{"compound": "Ba6Si", "space_group": "P21/m, no. 11", "method": "DFT (r2SCAN)", "formation enthalpy [eV atom⁻¹]": -0.19}
{"compound": "BeO", "space_group": "P6222, no. 180", "method": "DFT (r2SCAN)", "ρ [g/cm^3]": 3.22, "decomposition energy (negative if stable) [meV per atom]": 446, "cohesion energy [eV atom⁻¹]": 5.85, "experimental value": "BeO (P63mc): cohesive energy = 281 kcal/mol (experimental atomization energy per formula unit); BeO (alpha, hexagonal, P63mc): density = 3 g/cm³"}
{"compound": "ScGaAl2O6", "space_group": "R3, no. 146", "system": "(01-15) face", "method": "DFT (r2SCAN)", "γ_surf [J/m²]": 1.71}
{"compound": "La2YGaO6", "space_group": "Cmc21, no. 36", "method": "DFT (r2SCAN)", "net magnetic moment μ [μB per atom]": 0.00}
{"compound": "Ba4TiAs4", "space_group": "P-43n, no. 218", "method": "DFT (r2SCAN)", "modulus of rigidity [GPa]": 19, "elastic modulus [GPa]": 49}
{"compound": "LiRh2O4 spinel", "method": "DFT-PBEsol", "net magnetic moment μ [μB per atom]": 0.12}
{"compound": "TiV5GaAl", "space_group": "Cmmm, no. 65", "method": "DFT (r2SCAN)", "bulk modulus [GPa]": 124}
{"compound": "Hg2GeTe4", "space_group": "I-4, no. 82", "method": "a fit to the RPA's screening (on r2SCAN's bands)", "inverse screening radius [Å⁻¹]": 1.15}
{"compound": "Fe3NS2", "space_group": "Imm2, no. 44", "method": "DFT (r2SCAN)", "formation enthalpy [eV atom⁻¹]": -0.36}
{"compound": "NaZnAl2N3", "space_group": "C2/m, no. 12", "method": "DFT (r2SCAN)", "net magnetic moment μ [μB per atom]": 0.00}
{"compound": "Sr3Fe4O9", "space_group": "Im-3, no. 204", "system": "(110) face", "method": "r2SCAN+U", "remark": "may be polar", "γ_surf [J/m²]": 1.04}
{"compound": "Fe2MoO6", "space_group": "R3m, no. 160", "method": "r2SCAN+U", "largest atomic magnetic moment [μ_B]": 3.84, "saturation magnetisation μ_0M_s [T]": 0.00, "energy gain of the FM state over the most stable alternative spin configuration [meV per magnetic atom]": -196}
{"compound": "Cu2InGaS4", "space_group": "I-42m", "system": "(001) surface", "method": "DFT (r2SCAN)", "remark": "may be polar", "γ_surf [J/m²]": 1.30}
{"compound": "Rb3Ag4F12", "space_group": "Im-3m, no. 229", "system": "(411) face", "method": "DFT (r2SCAN)", "γ_surf [J/m²]": 0.46}
{"compound": "Cu10W8O29", "space_group": "C2/m, no. 12", "method": "hybrid DFT (HSE06)", "calculated E_gap [eV]": 1.01}
{"compound": "Fe3O4", "space_group": "R-3, no. 148", "method": "hybrid DFT (HSE06)", "net magnetic moment μ [μB per atom]": 0.00, "experimental value": "Fe3O4 (magnetite): saturation moment per atom = 0.586 μB (saturation moment per formula unit, 0 K)"}
{"compound": "Au3Ru2O6", "space_group": "C2/m", "method": "DFT (r2SCAN)", "largest atomic magnetic moment [μ_B]": 1.14, "saturation magnetisation μ_0M_s [T]": 0.00, "magnitude of the spin polarisation P at the Fermi energy [%]": 0.00, "energy gain of the FM state over the most stable alternative spin configuration [meV per magnetic atom]": -37.2}
{"compound": "CuZnV2O6", "space_group": "P-1, no. 2", "method": "r2SCAN+U", "average volume per atom [A^3/atom]": 11.7}
{"compound": "HfCoSn", "space_group": "P-62m", "system": "double counting: fixed, bands: pbesol, kelvin: 600", "method": "PBEsol+DMFT at 600 K with a fixed double counting", "minimum of the magnetic-ion character at the VBM and at the CBM (DMFT, 0 if gapless or if the gap is set by a wide band) [%]": 0.00}
{"compound": "Lu2HgSiO6", "space_group": "P42/nnm, no. 134", "method": "r2SCAN+rVV10", "average volume per atom [A^3/atom]": 12.3}
{"compound": "PtO2(NO2)(NO3)", "space_group": "P42/m, no. 84", "system": "NSP calculation", "method": "r2SCAN+rVV10", "ρ [g/cm^3]": 4.06, "cohesion energy [eV atom⁻¹]": 3.81}
{"compound": "Sr7Tc8O24", "space_group": "P-4m2, no. 115", "system": "double counting: following, bands: r2scan, kelvin: 600", "method": "r2SCAN+DMFT at 600 K", "minimum of the magnetic-ion character at the VBM and at the CBM (DMFT, 0 if gapless or if the gap is set by a wide band) [%]": 0.00}
{"compound": "Fe3Sc5O12", "space_group": "P-6m2, no. 187", "method": "hybrid DFT (HSE06)", "calculated E_gap [eV]": 3.23}
{"compound": "Ti3Ta3Mn6Ge5Si", "space_group": "P-62m, no. 189", "method": "DFT (r2SCAN)", "largest atomic magnetic moment [μ_B]": 3.11, "saturation magnetisation μ_0M_s [T]": 0.00, "magnitude of the spin polarisation P at the Fermi energy [%]": 0.00, "energy gain of the FM state over the most stable alternative spin configuration [meV per magnetic atom]": -5}